Calculated properties

At the a learned potential, on slabs that it relaxed and DFT didn't level, SrTiO3 (strontium titanium oxide) (P6_3/mmc) shows an area-weighted surface energy of the Wulff shape (MLIP-relaxed slabs, no DFT relaxation) of 1.35 J m-2, an area fraction of the dominant facet family in the Wulff shape (MLIP-relaxed slabs, no DFT relaxation) of 64 %, a flatness of the Wulff polyhedron based on surface slabs relaxed only with a machine-learned force field of 1, a Wulff shape elongation (MLIP-relaxed slabs, no DFT relaxation) of 1.08 and an equilibrium morphology sphericity (slabs optimised by ML potential, not by DFT) of 0.96.